DFT results

Q: What does r2SCAN give for pyrochlore indium germanate ((001)-plane biaxial strain: +2.4%)?
A: The average in-plane stress (σ_xx + σ_yy)/2 (tensile > 0) is 10.14 GPa.

Q: What does PBE give for ScCrC2 (scandium chromium carbide) [#63]?
A: The ΔH_f is -0.35 eV/atom.

Q: What does PBE give for Cs2BiPO4 [C2] (remark: doubtful)?
A: The harmonic mean of the directional hole effective masses is 3.522 m₀.

Q: What does LDA (VWN) give for C2SiTi [#160]?
A: The harmonic mean of the directional hole effective masses is 1.325 m₀.

Task: estimate the SevenNet-l3i5 (machine-learned potential) result for ordered Hf0.5Zr0.5O2 [#7].
Answer: average volume per atom 11.6 Å^3/atom

Q: What does revTPSS give for SnCd4STe4 [R3m]?
A: The calculated energy band gap is 0.00 eV.

Q: What does PBE give for LiGaSTe [Pm] (remark: doubtful: the cell's symmetry or starting geometry may have kept it from a lower structure)?
A: The density is 3.807 g/cm3, the mean NN distance is 2.453 Å, the a-axis length is 5.857 Å, the cell length b is 3.829 Å, the lattice parameter c is 9.213 Å and the β (conventional cell) is 93.91 deg.

Q: What does PBEsol give for ordered CuIn0.5Al0.5O2 [#164] (remark: without LO-TO splitting)?
A: The highest optical phonon frequency at Γ is 747 cm^-1.

Q: What does PBE give for Ge2HfO8Si [#65] (uniaxial ε_[010] = +3.6%, ε_⊥ = 0)?
A: The calculated energy band gap is 2.25 eV.

Q: What does PW91 give for ordered Sn0.25Ge0.75Se0.5S0.5 [#6] ((001)-plane biaxial strain: +3%)?
A: The calculated energy band gap is 1.01 eV.

Task: estimate the MACE-MPA-0 (machine-learned potential) result for the Ti-Co-Pt-Al compound TiCoPtAl [#47] (-2.4% biaxial strain parallel to (001), zero out-of-plane strain).
Answer: strain energy E_s 22.37 meV atom⁻¹ and average in-plane stress (σ_xx + σ_yy)/2 (tensile > 0) -11.64 GPa

Q: What does MACE-MPA-0 (machine-learned potential) give for a 2D form of lead selenide (PbSe) (remark: without LO-TO splitting)?
A: The highest optical phonon frequency at Γ is 158 cm^-1.

Q: What does LDA give for Fe3AlH (iron aluminum hydride) [#221] (ε_[110] = -2.4%, uniaxial)?
A: The calculated energy band gap is 0.00 eV.

Task: estimate the PBEsol result for Zr3N2 (zirconium nitride) [#166].
Answer: density of electronic states g(E) within roughly 0.2 eV on either side of the Fermi level 0.535 states/eV per atom

Task: estimate the PBE+U result for K4CuMnF8 (potassium copper manganese fluoride) [#123].
Answer: net magnetization 0.42 μB/atom

Q: What does PET-OMat-S (machine-learned potential) give for Mg2YB6 [Cmmm]?
A: The average volume per atom is 10.5 Å^3/atom.